{"formula": "InAlO3", "sg": "R3c", "case": "Pb substituting for Al, 1 in 8", "xc": "GGA-PBEsol", "lattice constant a [Å]": 5.236, "lattice constant c [Å]": 13.69, "mean distance from the doped site to its 6 nearest neighbours [Å]": 2.242, "change in volume per atom [%]": 6.036}
{"formula": "Si5C2Ge3", "sg": "Cm", "case": "antimony dopant on a silicon site (Sb_Si) (site 3 of 5), 1-in-15 replacement", "xc": "GGA-PBE", "lattice constant a [Å]": 6.269, "lattice constant b [Å]": 3.619, "lattice constant c [Å]": 15.32, "mean distance from the doped site to its 4 nearest neighbours [Å]": 2.572, "change in volume per atom [%]": 2.021}
{"formula": "β-bismuth monoiodide", "case": "lead dopant on a bismuth site (Pb_Bi) (5-fold site), 1-in-12 replacement", "xc": "PBE+D3(BJ)", "lattice constant a [Å]": 14.52, "lattice constant b [Å]": 4.378, "lattice constant c [Å]": 10.55, "mean distance from the doped site to its 5 nearest neighbours [Å]": 3.204, "change in volume per atom [%]": -0.522}
{"formula": "Ni2CuSn", "sg": "Ama2", "xc": "GGA-PBEsol", "lattice constant a [Å]": 4.236, "lattice constant b [Å]": 9.214, "lattice constant c [Å]": 5.253, "density [g/cm³]": 9.706, "mean distance to the nearest neighbour [Å]": 2.532, "shortest distance between two atoms [Å]": 2.503}
{"formula": "rock-salt lithium chloride", "xc": "GGA-PBE", "lattice constant a [Å]": 5.142, "experiment": "a = 5.14 Å (cubic, 298 K, asymmetric X-ray film method)"}
{"formula": "WSSe", "case": "freestanding sheet, -1% in-plane biaxial strain", "xc": "GGA-PBE", "lattice constant a [Å]": 3.218, "height between the outermost atoms [Å]": 3.278}
{"formula": "MgO (magnesia)", "sg": "R-3m", "case": "ε_biaxial = -2.4%, strain plane (111)", "xc": "GGA-PBE", "lattice constant a [Å]": 2.931, "lattice constant c [Å]": 7.414}
{"formula": "IrPtSi2", "sg": "P21/m", "xc": "GGA-PBE", "lattice constant a [Å]": 5.471, "lattice constant b [Å]": 3.577, "lattice constant c [Å]": 6.092, "density [g/cm³]": 12.36, "mean distance to the nearest neighbour [Å]": 2.421, "β of the conventional cell [°]": 90.71}
{"formula": "calcite-type gallium borate", "case": "magnesium dopant on a gallium site (Mg_Ga), 1-in-8 replacement", "xc": "GGA-PBEsol", "lattice constant a [Å]": 4.602, "lattice constant c [Å]": 14.26, "mean distance from the doped site to its 6 nearest neighbours [Å]": 2.077, "change in volume per atom [%]": 1.185}
{"formula": "Sn3Si4", "sg": "R3m", "xc": "GGA-PBEsol", "lattice constant a [Å]": 4.136, "lattice constant c [Å]": 72.79}
{"formula": "Pt2Ni6GeSi3", "sg": "Pm", "case": "arsenic dopant on a silicon site (As_Si) (site 1 of 3), 1-in-6 replacement", "xc": "GGA-PBEsol", "lattice constant a [Å]": 5.928, "lattice constant b [Å]": 3.558, "lattice constant c [Å]": 6.992, "mean distance from the doped site to its 10 nearest neighbours [Å]": 2.585, "change in volume per atom [%]": 3.323}
{"formula": "InAl5As6", "sg": "P-3m1", "case": "silicon dopant on an arsenic site (Si_As) (site 2 of 3), 1-in-18 replacement", "xc": "GGA-PBE", "lattice constant a [Å]": 3.844, "lattice constant c [Å]": 18.32, "mean distance from the doped site to its 6 nearest neighbours [Å]": 2.642, "change in volume per atom [%]": -0.116}